Compound & Space group & Case & Functional & Remark & Result \\
\hline
hexagonal zirconium nitride ZrN & P63/mmc & - & revPBE & - & mean density of states in a window of roughly ±0.2 eV centred on E_F 0.275 states/eV per atom \\
orthorhombic GaInAsBi & Pmm2 & - & GGA-PBEsol & doubtful & mean density of states in a window of roughly ±0.2 eV centred on E_F 0.086 states/eV per atom \\
orthorhombic Ta-Nb-Ru compound Ta3NbRu4 & Pmmm & at p = 1.5 GPa & GGA-PBE & - & mean density of states in a window of roughly ±0.2 eV centred on E_F 0.859 states/eV per atom \\
tetragonal Ti-Ta-Nb-Co compound Ti2Ta2NbCo5 & P4/mmm & (110)-plane biaxial strain: +1.5% & GGA-PBE & - & mean density of states in a window of roughly ±0.2 eV centred on E_F 1.201 states/eV per atom; average in-plane normal stress (+ tensile, − compressive) 2.217 GPa \\
TiW & Cmmm & +1.6% biaxial strain in the (010) plane & WC & - & mean density of states in a window of roughly ±0.2 eV centred on E_F 1.459 states/eV per atom; avg. Fermi velocity v_F 3.843 10⁵ m/s \\
NiCu3 & Cmmm & +2.4% biaxial strain in the (100) plane & LDA & - & mean density of states in a window of roughly ±0.2 eV centred on E_F 0.489 states/eV per atom; avg. Fermi velocity v_F 5.128 10⁵ m/s \\
trigonal WVS3Te & P3m1 & - & GGA-PBEsol & - & mean density of states in a window of roughly ±0.2 eV centred on E_F 0.462 states/eV per atom; spin polarization near the Fermi level -37.29 %; maximum local spin moment 0.465 μB \\
hexagonal Ru-Pt compound Ru3Pt & P-6m2 & biaxially strained by -1.5% in the (0001) plane, cell otherwise fixed & GGA-PBE & - & mean density of states in a window of roughly ±0.2 eV centred on E_F 1.010 states/eV per atom \\